Calculated properties

PBEsol+U+SOC run on CrAlSe3 [P21/m], sheet, 1 layer finished: CBM depth below vacuum = 4.88 eV
LDA run on TiMnS4 (titanium manganese sulfide) [P2/m], freestanding sheet, 1-layer-thick film finished: net magnetic moment μ = 0.47 Bohr magnetons per atom
HSE06 run on intermetallic Rh3NiZn4 [P4/mmm], Ga substitutional on Zn (14-fold site), x_Ga = 6.25% finished: electronic density of states near the Fermi level (within about 0.4 eV) = 0.313 states/eV per atom
PBEsol run on Y8SiAs4S3 [R-3m], neutral Ne interstitial, 32-atom cell finished: electronic density of states near the Fermi level (within about 0.4 eV) = 0.228 states/eV per atom